Calculated properties

the gas-phase reaction Hf(CH3O)3Cp + Si(NH2)4 → Hf(CH3O)2(NH2)Cp + Si(NH2)3(OCH3) (second reactant: a molecular model of an amino group; surface modeled: silicon nitride) was studied in r2SCAN-D4//ωB97X-D3(BJ) (remark: not checked against measurements; another of the model's groups binds in the highest saddle, which may lie too low), where its enthalpy of the singlet transition state for step 1 of 2 relative to the separated reactants at 298 K equals -48.7 kJ mol⁻¹.
Within PBE0-D3(BJ)//ωB97X-D3(BJ), the insertion channel of the gas-phase SiH₂ + AlF₃ reaction leading to Al(SiH₂F)F₂ (remark: the same calculation in ωB97M-V missed its lab check on activation energies) is found to have an enthalpy of the singlet transition state for step 2 of 2 relative to the separated reactants at 298 K of -151.0 kJ mol⁻¹.
Within r2SCAN-D4//ωB97X-D3(BJ), the gas-phase oxidative addition Rh(MeCp) + Si2H6 → Rh(MeCp)(SiH3)2 (remark: the same calculation in ωB97M-V missed its lab check on activation energies) is found to have an enthalpy of the transition state at 298 K relative to the separated reactants for step 2 of 2 on the triplet pathway of -181.5 kJ mol⁻¹.
Within PW6B95-D3(BJ)//ωB97X-D3(BJ), the vapor-phase ligand metathesis of RhF₆ with AlCl₃ giving RhClF₅ and AlCl₂F (remark: not checked against measurements; a lower saddle may exist) is found to have a transition-state enthalpy at 298 K (relative to the separated reactants, quartet path, step 1 of 2) of -229.4 kJ/mol.
the insertion channel of the gas-phase SiCl₂ + MoOCl₃ reaction leading to MoO(SiCl₃)Cl₂ was studied in r2SCAN-D4//ωB97X-D3(BJ) (remark: the same calculation in ωB97M-V missed its lab check on activation energies), where its transition-state enthalpy at 298 K (relative to the separated reactants, doublet path, step 2 of 2) equals -135.7 kJ/mol.
Within PW6B95-D3(BJ)//ωB97X-D3(BJ), the gas-phase ligand exchange Ru(dmpd)2 + Al(CH3)3 → Ru(dmpd)(CH3) + Al(dmpd)(CH3)2 (dmpd: 2,4-dimethylpentadienyl) (remark: not checked against measurements) is found to have an enthalpy of the singlet transition state for step 1 of 2 relative to the separated reactants at 298 K of 45.2 kJ mol⁻¹.
Within ωB97M-V//ωB97X-D3(BJ), the insertion channel of the gas-phase SiCl₂ + TiBr₄ reaction leading to Ti(SiBrCl₂)Br₃ (remark: this method missed its lab check on activation energies; part of the path wasn't followed, so the barrier may be higher) is found to have a singlet TS enthalpy at 298 K with respect to the isolated reactants of 26.5 kJ mol⁻¹.
Within ωB97M-V//ωB97X-D3(BJ), the vapor-phase ligand metathesis of MoF₆ with BCl₃ giving MoClF₅ and BCl₂F (remark: not checked against measurements) is found to have an enthalpy of the singlet transition state for step 2 of 2 relative to the separated reactants at 298 K of 36.9 kJ mol⁻¹.
Within r2SCAN-D4//ωB97X-D3(BJ), the gas-phase ligand exchange Ru(C2H5)Cp(CO)2 + AlH3 → RuH(C2H5)(CO)2 + AlH2Cp (remark: not checked against measurements) is found to have an enthalpy of the singlet transition state for step 1 of 2 relative to the separated reactants at 298 K of 35.3 kJ mol⁻¹.
Within r2SCAN-D4//ωB97X-D3(BJ), the gas-phase silylation Rh(acac)(cod) + Si2H6 → Rh(SiH3)(cod) + SiH3OC(CH3)(CHC(CH3)(O)) (acac: acetylacetonate, cod: 1,5-cyclooctadiene) (remark: not checked against measurements; a far lower saddle may exist) is found to have an enthalpy of the singlet transition state for step 1 of 2 relative to the separated reactants at 298 K of 42.2 kJ mol⁻¹.
Within ωB97M-V//ωB97X-D3(BJ), the gas-phase oxidative-addition pathway from Ni(CO)₃ + HI to NiHI(CO)₃ (remark: this method missed its lab check on activation energies; one step's saddle wasn't found in DFT) is found to have an enthalpy of the singlet transition state for step 2 of 2 relative to the separated reactants at 298 K of 8.9 kJ mol⁻¹.
Within r2SCAN-D4//ωB97X-D3(BJ), the gas-phase silylation Rh(C2H4)2Cp + SiH4 → Rh(C2H4)2(SiH3) + CpH (remark: not checked against measurements; a lower saddle may exist) is found to have an enthalpy of the singlet transition state for step 1 of 2 relative to the separated reactants at 298 K of 127.9 kJ mol⁻¹.
Within ωB97M-V//ωB97X-D3(BJ), the vapor-phase ligand metathesis of Rh(CH₂CHCH₂)₃ with AlCl₃ giving Rh(CH₂CHCH₂)₂Cl and Al(CH₂CHCH₂)Cl₂ (remark: not checked against measurements) is found to have an enthalpy of the singlet transition state for step 1 of 2 relative to the separated reactants at 298 K of -55.1 kJ mol⁻¹.
Within r2SCAN-D4//ωB97X-D3(BJ), the gas-phase ligand exchange Rh(cod)Cp + AlCl3 → Rh(cod)Cl + AlCpCl2 (cod: 1,5-cyclooctadiene) (remark: not checked against measurements) is found to have an enthalpy of the singlet transition state for step 1 of 2 relative to the separated reactants at 298 K of -27.0 kJ mol⁻¹.
Within PW6B95-D3(BJ)//ωB97X-D3(BJ), the gas-phase protolysis Pt(MeCp)(CH3)3 + HCOOH → Pt(HCOO)(MeCp)(CH3)2 + CH4 (remark: the same calculation in ωB97M-V missed its lab check on activation energies) is found to have an enthalpy of the singlet transition state for step 1 of 2 relative to the separated reactants at 298 K of 138.0 kJ mol⁻¹.
Within ωB97M-V//ωB97X-D3(BJ), the vapor-phase ligand metathesis of HfI₄ with Al(CH₃)₃ giving Hf(CH₃)I₃ and Al(CH₃)₂I (remark: not checked against measurements; a lower saddle may exist; one step's saddle wasn't found in DFT) is found to have an enthalpy of the singlet transition state for step 2 of 2 relative to the separated reactants at 298 K of -3.2 kJ mol⁻¹.
the gas-phase silylation RuCp2 + SiH4 → Ru(SiH3)Cp + CpH was studied in PBE0-D3(BJ)//ωB97X-D3(BJ) (remark: not checked against measurements), where its enthalpy of the singlet transition state for step 1 of 2 relative to the separated reactants at 298 K equals 144.1 kJ mol⁻¹.
the gas-phase addition MoO2Cl2 + HCHO → Mo(HCOO)(OH)Cl2 was studied in PW6B95-D3(BJ)//ωB97X-D3(BJ) (remark: not checked against measurements), where its enthalpy of the transition state at 298 K relative to the separated reactants for step 2 of 2 on the triplet pathway equals 224.7 kJ mol⁻¹.
the reaction of SiH₃N(CH₃)₂ with SiHCl₃ to form SiH₃SiCl₃ and HN(CH₃)₂ in the gas phase was studied in ωB97M-V//ωB97X-D3(BJ) (remark: not checked against measurements; DFT didn't confirm the whole path), where its enthalpy of the singlet transition state for step 1 of 2 relative to the separated reactants at 298 K equals 110.5 kJ mol⁻¹.
the vapor-phase ligand metathesis of Ti(CH₃)Cl₃ with AlH₃ giving TiHCl₃ and AlH₂(CH₃) was studied in r2SCAN-D4//ωB97X-D3(BJ) (remark: not checked against measurements; a lower saddle may exist), where its enthalpy of the singlet transition state for step 1 of 2 relative to the separated reactants at 298 K equals -2.4 kJ mol⁻¹.
Within CCSD(T)//ωB97X-D3(BJ), the gas-phase oxidative-addition pathway from RhCl(CO) + SiH₂Cl₂ to Rh(SiH₂Cl)Cl₂(CO) (remark: the same calculation in ωB97M-V missed its lab check on activation energies; a lower saddle may exist; its basis overbinds saddles with such heavy atoms, so the barrier is probably too low) is found to have an enthalpy of the singlet transition state for step 2 of 2 relative to the separated reactants at 298 K of -81.3 kJ mol⁻¹.
the gas-phase oxygen transfer Co(CO)3 + N2O → CoO(CO)3 + N2 was studied in r2SCAN-D4//ωB97X-D3(BJ) (remark: the same calculation in ωB97M-V missed its lab check on activation energies; spin-contaminated), where its transition-state enthalpy at 298 K (relative to the separated reactants, doublet path, step 2 of 2) equals 66.1 kJ/mol.
Within r2SCAN-D4//ωB97X-D3(BJ), the ligand-exchange reaction MoF₆ + Al(N(CH₃)₂)3 → Mo(N(CH₃)₂)F₅ + Al(N(CH₃)₂)2F in the gas phase (remark: not checked against measurements) is found to have an enthalpy of the singlet transition state for step 1 of 2 relative to the separated reactants at 298 K of -47.5 kJ mol⁻¹.
the gas-phase oxygen transfer Ru(C2H5)Cp(CO) + N2O → RuO(C2H5)Cp(CO) + N2 was studied in PW6B95-D3(BJ)//ωB97X-D3(BJ) (remark: the same calculation in ωB97M-V missed its lab check on activation energies; one step's saddle wasn't found in DFT), where its enthalpy of the transition state at 298 K relative to the separated reactants for step 1 of 2 on the triplet pathway equals 163.2 kJ mol⁻¹.